Calculated properties

When BaCd2Sb2 (No. 62) (temperature: 300) is calculated with r²SCAN, the lattice thermal conductivity along c at 300 K by the Boltzmann equation in r2SCAN is 0.51 W/(m K).

We ran r²SCAN+D4 on AlGeSe (No. 166) (temperature: 300) and found that its lattice thermal conductivity along c at 300 K by the Boltzmann equation in r2SCAN is 1.85 W/(m K).

We ran r²SCAN on YSi8O (No. 166) (temperature: 300) and found that its lattice thermal conductivity along c at 300 K by the Boltzmann equation in r2SCAN is 13.91 W/(m K).

We ran r²SCAN on Ag2BeGeTe4 (No. 82) (temperature: 300) and found that its lattice thermal conductivity along c at 300 K by the Boltzmann equation in r2SCAN is 1.55 W/(m K).